Calculated properties

When H3PO4-induced splitting of Ge(OH)F2-OGe(OH)3 (GeO2 model cluster) at its Ge–O bond under aqueous conditions (microsolvated by 3 extra waters, 1 mol/L etchant, associative route) is calculated with ωB97M-V/SMD//B3LYP-D4 (remark: this method missed its lab check; the change with temperature is unreliable), the Gibbs energy of activation at 80 °C taken as the largest increase from the reactants or any preceding minimum on or off the reaction path is 38.1 kJ mol⁻¹, the common logarithm of the transition-state theory (TST) rate per bond per second in 1 molar etchant at 80 °C is 7.2, the Gibbs energy of activation at 160 °C taken as the largest increase from the reactants or any preceding minimum on or off the reaction path is 45.5 kJ mol⁻¹ and the common logarithm of the transition-state theory (TST) rate per bond per second in 1 molar etchant at 160 °C is 7.5.
When the gas-phase reaction SiF4(py) → SiF4 + pyridine (py: pyridine) is calculated with a collision-limit estimate on PBE0-D3(BJ) (remark: not checked against measurements; at the collision or kT/h limit), the maximum possible log10 k∞ at 200 °C, k∞ in s⁻¹ is 13.0.
When wurtzite-structure AlN with an overall cation-site Sc fraction of 50% and the dopants filling adjacent cation layers along c in turn (Al24Sc24N48 cell at its equilibrium lattice parameters) is calculated with r2SCAN+rVV10, the unit-cell dimension a is 3.301 Å and the c-axis lattice parameter is 5.206 Å.
When the Σ9 (114)[1-10] symmetric tilt grain boundary in bcc Mo (pulled along its normal at 0 K with the lateral lattice held, 36-site bicrystal 4.5 Å across at its narrowest with boundaries 14 Å apart, 520 eV cutoff, strain counted from the clean bicrystal's length, tension positive) is calculated with r²SCAN (remark: not fully relaxed), the normal stress at 12.75% elongation is 18.9 GPa, the normal stress at 13.5% elongation is 17.3 GPa and the normal stress at 15% elongation is 14.6 GPa.
We ran B2GP-PLYP-D3(BJ)//ωB97X-D3(BJ) on the gas-phase dissociative ionization e⁻ + MoO(OMe) → Mo(OMe)⁺ + O + 2 e⁻ (remark: not checked against measurements) and found that its minimum energy thermochemically required for the reaction at 0 K is 13.99 eV.
When nickel at an interstitial site (Ni_i) in alpha-gallium nitride (total spin moment of 2 μB in the +2 charge state and 1 μB in the +1 charge state) is calculated with HISS + one-dimensional multiphonon theory with HSE06 coupling (remark: the carrier changes its orbital on the way; depends on where the coupling is taken; such values missed their lab check badly, and real capture can be far faster), the direct multiphonon hole capture cross-section at 300 K, charge state +1 is 3.7e-17 cm².
When HCOO/Ir(111) (supercell area of 1.03 nm²) is calculated with r2SCAN+rVV10//rev-vdW-DF2, the E_f/adsorbate (mean) at 1.0 per nm², gas references H2O, CH4 and H2 is 1.13 eV, the E_f/adsorbate (mean) at 2.9 per nm², gas references H2O, CH4 and H2 is 1.06 eV, the E_f/adsorbate (mean) at 4.8 per nm², gas references H2O, CH4 and H2 is 1.03 eV, the E_f/adsorbate (mean) at 5.8 per nm², gas references H2O, CH4 and H2 is 1.02 eV, the E_f/adsorbate (mean) at 6.8 per nm², gas references H2O, CH4 and H2 is 1.02 eV and the E_f/adsorbate (mean) at 7.8 per nm², gas references H2O, CH4 and H2 is 1.01 eV.
When gaseous TeMe⁻ (singlet, anion of: methyltellurium) is calculated with ωB97X-D3(BJ), the interatomic distance d(Te-C) is 2.172 Å.
We ran r2SCAN-D4//ωB97X-D3(BJ) on dissociative ionization of gas-phase GaH3(C2H4) by electron impact to give GaH2(C2H4)⁺ + H + 2e⁻ (remark: not checked against measurements) and found that its minimum energy thermochemically required for the reaction at 0 K is 9.54 eV.
We ran HSEsol on the hydrogen–zinc complex (H_i–Zn_Al) in w-aluminum nitride (lowest-energy configuration for each charge state) (remark: not checked against measurements) and found that its defect relaxation volume in charge state +1 at EF = E_VBM is 8.3 Å³, its relaxation volume ΔV_rel of the +1 charge state, Fermi energy at the conduction band edge is 15.1 Å³, its strain derivative of the defect formation energy, dE_f/dε, for biaxial tension in the (001) plane, q = +1, EF at the VBM is 5 meV/%, its lowest slope of formation energy vs. tensile strain among defect orientations, uniaxial stress along [100], charge +1, Fermi level at the valence band maximum is -38 meV/% and its max ∂E_form/∂ε for [100] uniaxial stress, tension positive, maximum taken over orientations, charge state q = +1, εF = VBM is 22 meV/%.
When the gas-phase reaction Si(OMe)3(OEt) → Si(OMe)3 + OEt is calculated with a collision-limit estimate on CCSD(T)//PBE0-D3(BJ) (remark: not checked against measurements), the maximum possible log10 k∞ at 200 °C, k∞ in s⁻¹ is -37.9, the maximum possible log10 k∞ at 300 °C, k∞ in s⁻¹ is -27.8 and the maximum possible log10 k∞ at 400 °C, k∞ in s⁻¹ is -20.6.
We ran rev-vdW-DF2 on the reaction CHCHC* → CHC* + CH* on Al/Sc-terminated Al3Sc(111) (remark: this method missed its lab check; the saddle has no imaginary mode on a rigid slab) and found that its intrinsic activation energy of the surface step, from the adsorbed reactant is 1.40 eV.
We ran transition-state theory on rev-vdW-DF2//r2SCAN+rVV10 on the etch step F2(g) → F (on a further Si) + F (on its neighbour Si and the site's own Ge), with the surface's Si-Ge (the named bond) parted (the first reaction of F2 near the Ge-Si back bond of (*Si)2(*SiF)GeF; Ge in place of the reacting Si atom) on (2×1)-reconstructed Si(100) carrying one F on every dimer atom (1.18 nm² supercell) (remark: r2SCAN+rVV10 missed its lab check on barriers; another bond may react more easily) and found that its log10 of the rate of passing over the activation barrier in s⁻¹ per available site, gas reactant at 1 Torr, 25 °C is 4.0, its log10 of the rate of passing over the activation barrier in s⁻¹ per available site, gas reactant at 1 Torr, 250 °C is 3.7 and its log10 of the rate of passing over the activation barrier in s⁻¹ per available site, gas reactant at 1 Torr, 600 °C is 3.7.
We ran transition-state theory on optB88-vdW//r2SCAN+rVV10 on the reaction O-H* + MoO2Cl2 → O-MoO2Cl* + HCl at a full inhibitor layer of acetic acid (bound by AcOH + OH* → C2H3O2* + H2O; 4.5 per nm²), less one molecule per cell, on hydroxylated m-ZrO2(-111) surface (4.5 bridging OH/nm²) (lateral cell area 1.33 nm², under 10 Pa of gas) (remark: not checked against measurements; with estimated vibrations) and found that its lg(r_net / s⁻¹) per site, competing pathways excluded, T = 250 °C is 1.3, its lg(r_net / s⁻¹) per site, competing pathways excluded, T = 400 °C is 3.3 and its lg(r_net / s⁻¹) per site, competing pathways excluded, T = 550 °C is 2.7.
When the gas-phase reaction [AlMe2(OH)]2 → 2 AlMe2(OH) is calculated with a collision-limit estimate on r2SCAN-D4//PBE0-D3(BJ) (remark: not checked against measurements), the maximum possible log10 k∞ at 200 °C, k∞ in s⁻¹ is -5.3, the maximum possible log10 k∞ at 300 °C, k∞ in s⁻¹ is -0.9 and the maximum possible log10 k∞ at 400 °C, k∞ in s⁻¹ is 2.2.
We ran r2SCAN+rVV10 on rev-vdW-DF2 geometries on an ordered monolayer of the phosphonic acid C10H6F17O3P (R-PO(OH)2 → RPO3H* + H*, R = 1H,1H,2H,2H-perfluorodecyl, H* on a surface anion) on (-111) face of bare monoclinic HfO2 (1-molecule cell, 2.29 molecules/nm²) (remark: not checked against measurements; protons moved, so the layer isn't quite the equation's product) and found that its energy change per molecule on reaction of the gas with the uncoated surface (negative if energy is released) is -4.83 eV.